Rb₄SnS₄ in P4̄3m, No. 215 / revPBE / formation energy from the elements: -0.9 eV per atom
MoReS₄ in R3m, No. 160 / optB88-vdW / formation energy from the elements: -0.8 eV per atom